First-principles data

r2SCAN+rVV10 run on AlBr3 on α-cristobalite SiO2(101) with 4.9 single silanols per nm², associative (non-dissociative) adsorption at 0.61 nm⁻² finished: Bader net charge on the adsorbed molecule or its fragments = 0.06 e, vacuum-level change caused by the adsorbate = 0.53 eV
r2SCAN+rVV10 run on RuCp2 adsorbed on a free sheet of graphene, associative (non-dissociative) adsorption at 0.77 nm⁻² finished: Bader net charge on the adsorbed molecule or its fragments = -0.01 e, ΔΦ_ads = -0.07 eV